Simulation summary

We ran HSE06 on a random alloy of Cd0.979Sr0.021S [P63mc] and found that its calculated SOC-corrected band gap is 2.25 eV.